First-principles data

1. Ca2CuFeO3Se(1 0 0) surface in P4/nmm, slab thickness = 5.7 Å: DFT-HSE06 work function 3.3 eV
2. Ba2MgSn6 in P-3m1, (10-10) surface, 6.0 Å film: MVS work function 3.2 eV
3. Ti2Te in I4/mmm, (100) surface, 8.7 Å film: mBEEF work function 3.7 eV
4. Fe4Co3(1 0 0) surface in I4/mmm, slab thickness = 4.2 Å: DFT-HSE06 (remark: doubtful: the cells may be in different spin or electronic states, so their differences needn't come from the stated change) work function 3.7 eV
5. Fe5Al6(0 0 1) surface in Immm, slab thickness = 11.8 Å: DFT-PBEsol work function 4.7 eV
6. L12-ordered AgCu3(1 1 1) surface, slab thickness = 8.6 Å: DFT (LDA) work function 5.1 eV
7. Ba2Pt6GeAs in R-3m, (10-10) surface, 7.7 Å film: DFT-r2SCAN work function 4.0 eV
8. Sn5Se6 in C2/m, (010) surface, 18.4 Å film: DFT-PBEsol work function 4.6 eV